First-principles data

## CaCu3Se3 [R-3, no. 148]
r2SCAN meta-GGA results
electrons per atom (filled shells, Cu 3d): 9.7
band centre from the Fermi level (filled shells, Cu 3d): -2.15 eV
electrons per atom (filled shells, Se 4p): 5.0
band centre from the Fermi level (filled shells, Se 4p): -3.38 eV

## WICl3 [C2/c, no. 15]
r2SCAN+U+rVV10 shifted to the HSE06 gap results
refractive index at long wavelengths: 2.28
electronic permittivity: 5.21
refractive index at 589 nm: 2.29
birefringence at long wavelengths: 0.159
birefringence at 589 nm: 0.420
onset of direct absorption at 1 per μm: 1.51 eV